First-principles data

[HSE06] RaPo3 [P4/mbm], substitutional As impurity at the Po site (6-fold site), 1/24 substitution (remark: doubtful): total spin moment ms of the cell = 1 μ_B